When a P63/mmc niobium diselenide (0001)/P-6m2 niobium nitride (10-10) stack, lattice match 2 is calculated with r2SCAN+rVV10, the work of separation is 0.507 J/m², the shortest distance across is 3.12 Å and the contact potential is 0.156 eV.